DFT results

compound	space group	theory	remark	result
I4/mmm Pt2Si (112)/P-4m2 CdZnTe2 (100) [zincblende (110)]	-	r2SCAN+rVV10	-	smallest cross-interface atomic separation 2.66 Å; potential step due to the interface dipole 0.792 eV
Pa-3 SrN2O6 (110)/I-42d CuInS2 (110) interface	-	r2SCAN+rVV10 with HSE06 band edges	-	VBM of SrN2O6 relative to CuInS2 -3.85 eV; CBM of SrN2O6 relative to CuInS2 0.748 eV
P-6m2 NbN(10-11) on Pm-3m HoMg(100)	-	r2SCAN+rVV10	-	interface separation energy 3.25 J/m2; smallest cross-interface atomic separation 2.50 Å; ΔΦ (NbN relative to HoMg) 0.494 eV
P-4m2 Si3Ge (112) [diamond structure (110)]/F-43m SiC (110) interface	-	r2SCAN+rVV10 with HSE06 band edges	-	VBM of Si3Ge relative to SiC 1.67 eV; CBM of Si3Ge relative to SiC 0.269 eV
1L-ZrS2 contacted by W (100)	-	r2SCAN+rVV10	the sheet didn't stay whole	W_ad (unrelaxed) 3.16 J/m2; vertical separation d_z at the interface 1.60 Å; contact work function 4.18 eV; vacuum level change (sheet-covered minus bare surface) 1.13 eV
a-Hf0.8Ho0.2O1.9–GaN interface	-	r2SCAN with hybrid band edges	a learned potential made the glass; 4f levels left out	valence band offset (barrier for holes) 1.08 eV
F-43m AlAs (110)/Pnma TaVO5 (100)	-	r2SCAN+rVV10	-	interface separation energy 0.655 J/m2; smallest cross-interface atomic separation 1.80 Å; potential step due to the interface dipole -0.539 eV
MgCl2/Bi2Se3 van der Waals heterostructure	-	r2SCAN+rVV10 with HSE06 band edges	-	CBM of MgCl2 relative to Bi2Se3 3.64 eV
I-42d CuInTe2 (001)/P63/mmc MoTe2 (0001)	-	r2SCAN+rVV10	-	interface separation energy 0.178 J/m2; smallest cross-interface atomic separation 3.60 Å; potential step due to the interface dipole 0.108 eV
Ni dissolved in Cu at 900 K	-	r²SCAN	-	free energy of grain boundary segregation -0.070 eV; E_seg,min -0.027 eV; change in crystal volume due to one solute atom -1.34 Å³
C2/c Ta6S (10-1)/Im-3m Cs (110)	-	r2SCAN+rVV10	-	interface separation energy 0.822 J/m2; smallest cross-interface atomic separation 3.52 Å; ΔΦ (Ta6S relative to Cs) 1.84 eV
R-3m PtCoO2 (0001)/P63/mmc WSe2 (0001) stack	-	r2SCAN+rVV10 with HSE06 band edges	this method failed a lab check: a barrier's change between two metals on one substrate	Φ_Bn 0.472 eV; Φ_Bp 0.944 eV
Pm-3m Sc3InN(111) on Pnma Zr3N4(100)	-	r2SCAN+rVV10 with HSE06 band edges	this method failed a lab check: a barrier's change between two metals on one substrate	Φ_Bn 0.229 eV; Φ_Bp 1.73 eV
InZnTi6	P-6m2	r²SCAN	-	calculated E_gap 0.00 eV
1L-MoSi2N4 contacted by TiN (110)	-	r2SCAN+rVV10 with HSE06 band edges	this method failed a lab check: a barrier's change between two contacts, against spectra	Φ_Bn -0.0477 eV; Φ_Bp 2.42 eV
F-43m YNiSb (110)/Fd-3m Si (110)	-	r2SCAN+rVV10	-	interface separation energy 2.23 J/m2; smallest cross-interface atomic separation 2.28 Å; potential step due to the interface dipole -1.43 eV
GaAuCa	Pnma	r²SCAN	-	density 8.01 g/cm3; energy relative to competing phases 7 meV atom⁻¹; cohesive energy E_c 3.55 eV/atom; DOS(E_F) 0.41 per eV per atom
(2-1-16)-oriented NbGaF6 surface	R-3	r²SCAN	-	γ_surf 0.05 J/m2
Fddd TiSi2 (001)/C2/c Ta2O5 (100) stack	-	r2SCAN+rVV10 with HSE06 band edges	this method failed a lab check: a barrier's change between two metals on one substrate	Φ_Bn 0.714 eV; Φ_Bp 3.97 eV
P6/mmm BaAg5 (0001)/Fd-3m C (111) stack	-	r2SCAN+rVV10 with HSE06 band edges	this method failed a lab check: a barrier's change between two metals on one substrate	Φ_Bn 4.08 eV; Φ_Bp 1.23 eV
R3m NiS (02-21)/F-43m CdS (110)	-	r2SCAN+rVV10	-	smallest cross-interface atomic separation 2.21 Å; potential step due to the interface dipole 0.269 eV
Os(0001) on N-ended Ta2N(0001) (ε-Fe2N structure)	-	r2SCAN+rVV10	-	work of interfacial separation per unit area 2.95 J/m2; adhesion work (no more than twice the surface energy of the metal) 2.95 J/m2; equilibrium contact angle 101 deg; film–substrate separation 1.35 Å
P63/mmc Pt2Si3 (0001)/P63/mmc Ta2GaC (0001)	-	r2SCAN+rVV10	-	interface separation energy 4.44 J/m2; smallest cross-interface atomic separation 2.58 Å; ΔΦ (Pt2Si3 relative to Ta2GaC) -0.606 eV
Pm-3m Pd3Sn (100)/I4/mcm Fe2B (101)	-	r2SCAN+rVV10	-	interface separation energy 3.69 J/m2; smallest cross-interface atomic separation 2.17 Å; ΔΦ (Pd3Sn relative to Fe2B) 0.806 eV